Calculated properties

DD-RSH-CAM run on rhombohedral lanthanum aluminium oxide in #167, Taᵢ (remark: the guest may have taken a host atom's site; this charge state isn't settled) finished: distance from the Ta atom to its nearest neighbour, O (charge +5) = 1.87 Å, distance from the Ta atom to its nearest neighbour, O (charge +4) = 1.89 Å